- Si: the Si(001) surface with 1 F, 1 Ge and 1 H added, and 1 Si removed, structure a2f45d: PBEsol energy from the start -3.88 eV